Simulation summary

formula; symmetry; functional; result
Ga8Ir2Mn; C2/m; r²SCAN; "average Bader volume of Mn 12.9 Å^3; average Bader volume of Ir 23.5 Å^3; average Bader volume of Ga 17.0 Å^3"
Ba3Sr2In2; R-3m; r²SCAN; "average Bader volume of Ba 37.9 Å^3; average Bader volume of Sr 26.1 Å^3; average Bader volume of In 68.2 Å^3"
I4Li2Sr; C2/m; r2SCAN+rVV10; "average Bader volume of Li 4.2 Å^3; average Bader volume of Sr 20.5 Å^3; average Bader volume of I 58.7 Å^3"
AuSiSr2; P21/m; r²SCAN; "average Bader volume of Sr 21.9 Å^3; average Bader volume of Au 37.7 Å^3; average Bader volume of Si 35.3 Å^3"
C3Ge3Ta2Zr4; C2/c; r²SCAN; "average Bader volume of Zr 13.3 Å^3; average Bader volume of Ta 13.8 Å^3; average Bader volume of Ge 22.3 Å^3; average Bader volume of C 13.2 Å^3"
K2SnI4; Cmmm; r2SCAN+rVV10; "average Bader volume of K 22.6 Å^3; average Bader volume of Sn 25.9 Å^3; average Bader volume of I 56.1 Å^3"
Pu3Au4Zn2; C2/m; r²SCAN; "average Bader volume of Pu 21.0 Å^3; average Bader volume of Au 24.9 Å^3; average Bader volume of Zn 15.5 Å^3"
CdIn3Mg4; P4/mmm; r²SCAN; "average Bader volume of Mg 8.2 Å^3; average Bader volume of Cd 35.4 Å^3; average Bader volume of In 36.8 Å^3"